Calculated properties

Calculations on a (1 0 0)-oriented surface of monoclinic CoGe (11.6 Å thin film) with DFT-PBEsol yield a work function Φ of 4.3 eV. Calculations on a neutral Nb vacancy (next to 4 C and 2 O) in Nb2OC [Imm2] (36-atom cell, from the pure elements) with DFT (LDA) (remark: doubtful: it includes the strain energy of another functional's geometry) yield an E<sub>f</sub> of 4.2 eV. With DFT (LDA), we obtain for S substituting for Sb in Ga3As2Sb [P3m1] (1 in 4) (remark: doubtful: it includes the strain energy of another functional's geometry) a substitutional energy of -0.7 eV. Calculations on a neutral C interstitial in Hf2NbCN2 [P3m1] (24-atom cell, from the pure elements) with DFT-PBEsol yield an E<sub>f</sub> of 4.3 eV.